Ti2CN (R-3m), (11-20) surface, 6.0 Å film; DFT-LDA; surface energy γ: 3.7 J m-2
Fe6PbBi (P-6m2); DFT (PBEsol); average volume per atom: 15 Å³/atom
Ga2Te2ClI (P2/m), sheet, 2 layers; PBE+D3(BJ); average nearest-neighbor distance ⟨dNN⟩: 2.483 Å; distance between the outermost atomic planes: 13.21 Å; average interlayer distance d: 7.295 Å
cadmium metastannate (C2/m); DFT (PBE); Debye characteristic temperature from elastic data: 242.5 K
Zr2TiPdSi4 (Pm); DFT (PBEsol); formation energy: -0.7 eV per atom
ordered TaAs0.5P0.5, (010)-oriented film, film thickness ca. 8 Å, Miller indices {100} referred to the underlying tetragonal lattice; r2SCAN+SOC; mean density of states in a window of roughly ±0.2 eV centred on EF: 0.567 states/eV per atom
Al3GaN4 (Pm-3m), Se substituting for N (next to 6 Al), 1 in 16; SevenNet-l3i5+D3(BJ) (machine-learned potential); substitution energy: 6.0 eV
ordered Sn0.5Ge0.25Si0.25 (R3m); MACE-MPA-0 (machine-learned potential); elastic stiffness constant C44: 15.40 GPa; Hill-averaged Poisson ratio: 0.354; Vickers hardness HV from an empirical formula: 2.373 GPa; polycrystalline longitudinal sound velocity: 3.743 km/s; transverse sound velocity vt of the polycrystalline aggregate: 1.779 km/s; Debye characteristic temperature from elastic data: 195.6 K
Hf3CN2 (P-3m1), P substituting for C, 1 in 4; DFT (PBE); a: 3.281 Å; unit cell dimension c: 7.986 Å; mean dopant–neighbour distance over the 6 closest atoms: 2.438 Å; relative change in volume per atom: 3.598 %
InAl3N4 (P3m1), neutral In vacancy, 32-atom cell; DFT (PBEsol) (remark: doubtful: the moment doesn't fit the electron count, so bands are partly filled on this k-mesh); net spin magnetic moment per cell: 2 μ_B; max. atomic spin moment ms: 0.368 μ_B
Si7C (P-43m), neutral Cu interstitial (Cu_i), 32-atom simulation cell, Si-rich chemical potentials; DFT (PBEsol) (remark: doubtful: it includes the strain energy of another functional's geometry); defect formation enthalpy ΔHf: 0.5 eV
hafnium nitride bromide (Pmmn), nanosheet, 3L; HSE06@PBE; calculated direct gap Eg,dir: 3.331 eV
Pt2GeSi (Pmn21); rSCAN; mean density of states in a window of roughly ±0.2 eV centred on EF: 0.217 states/eV per atom
In4AlGaP4As2 (C222); DFT (PBEsol); calculated density: 4.702 g/cc; average nearest-neighbor distance ⟨dNN⟩: 2.483 Å; a: 5.794 Å; unit-cell edge length b: 17.46 Å; unit cell dimension c: 5.794 Å; mean bond length at the Ga site for 4-fold coordination: 2.405 Å
ordered In0.75Al0.25P0.75Sb0.125As0.125 (Cm); DFT (PBEsol); excess enthalpy over a mechanical mixture of Aem2 In3AlP3As and Aem2 In3AlP3Sb: 2.765 meV per atom
IrO2 (P42/mnm), neutral Ir vacancy, 24-atom cell; DFT (PBE); mean density of states in a window of roughly ±0.4 eV centred on EF: 0.571 states/eV per atom
CdGeN2 (P3m1), (11-20) surface, 9.9 Å film; DFT (PBEsol); ionization potential: 5.0 eV
NbMoN2 (P-6m2), neutral Mo-on-Nb antisite (Mo_Nb), periodic cell with 48 atoms; AM05; mean density of states in a window of roughly ±0.4 eV centred on EF: 0.562 states/eV per atom
YGa2N3 (P3m1), Mn-on-Ga substitution (Mn_Ga) (site 2 of 2), sublattice concentration 1/8; r2SCAN meta-GGA; net spin magnetic moment per cell: 4 μ_B; max. atomic spin moment ms: 3.276 μ_B
ordered Ge0.25Si0.75O2 (Immm), (0 1 0) surface, thickness t = 9.0 Å; DFT-LDA; ionization potential: 8.1 eV
AuCuSn2 (P-3m1); PET-OMAD-S (machine-learned potential) (remark: without LO-TO splitting); top zone-centre optical mode: 208 1/cm
SnGeSi4 (Imm2), (1 0 0) surface, 4.0 Å thick hydrogen-passivated film; DFT (PBE); electron affinity: 3.3 eV
RhNiAs (P4/nmm), neutral Rh vacancy defect (Vac_Rh), 24-atom cell, μi = μi(pure element); PET-OMat-S (machine-learned potential); defect formation enthalpy ΔHf: 0.6 eV
YSc2AlN4 (P2); HSEsol; calculated max. energy gap near EF: 1.663 eV; calculated ε(lowest unoccupied) − ε(highest occupied): 1.663 eV